Computed values

A 2D form of 1T-PtSe₂ in P3̄m1 (layer count 4) was studied in r2SCAN, where its density of states within about 0.2 eV of the Fermi energy equals 0.186 states/eV per atom.

The (112̄0) facet of Pt₃Cu₄ in R3m (5.3 Å slab) was studied in HISS, where its density of states within about 0.2 eV of the Fermi energy equals 0.347 states/eV per atom.

Within rVV10, a 2D form of PtNb₂Se₆ in C2/m (layer count 2) is found to have a density of states within about 0.2 eV of the Fermi energy of 0.204 states/eV per atom.

A (112̄0)-oriented slab of IrCo₂Ni (approximately 8 Å thick, with Rh on the outermost Co sites) was studied in HISS, where its density of states within about 0.2 eV of the Fermi energy equals 0.170 states/eV per atom, its spin polarisation in the vicinity of the Fermi level equals 40.42 % and its largest atomic spin magnetic moment equals 2.334 Bohr magnetons.

The (110) surface of ScNiCu in I4mm (4.5 Å film) was studied in r2SCAN (remark: doubtful), where its density of states within about 0.2 eV of the Fermi energy equals 0.513 states/eV per atom.

LaIrAuGa₂ in P4/nmm was studied in r2SCAN, where its density of states within about 0.2 eV of the Fermi energy equals 0.654 states/eV per atom.

The (110) surface of Nb4VIr5 in P4/mmm (8.0 Å film) was studied in LDA, where its density of states within about 0.2 eV of the Fermi energy equals 1.109 states/eV per atom.

Within HSE06, the (100) facet of Cu₈Sn in I4/mmm (7.8 Å slab) (remark: doubtful) is found to have a density of states within about 0.2 eV of the Fermi energy of 0.255 states/eV per atom.

Within HSE06, the (100) facet of BaMgAuGa₂ in Imm2 (8.9 Å slab) is found to have a density of states within about 0.2 eV of the Fermi energy of 0.605 states/eV per atom.

The (110) facet of MgZrPtPd in F4̄3m (9.2 Å slab) was studied in PBEsol (remark: doubtful), where its density of states within about 0.2 eV of the Fermi energy equals 0.642 states/eV per atom.

A (010) film of Au2Zn2Al (about 14 Å thick (on the ordered crystal's own axes), with Ni for the outermost Au) was studied in r2SCAN (remark: doubtful: the cells may differ in a second way, such as a distortion that only some of them made, so their differences needn't come from the stated change), where its density of states within about 0.2 eV of the Fermi energy equals 0.326 states/eV per atom.

The (100) facet of YRuZn₂ in I4/mmm (4.0 Å slab) was studied in HSE06 (remark: doubtful), where its density of states within about 0.2 eV of the Fermi energy equals 0.625 states/eV per atom.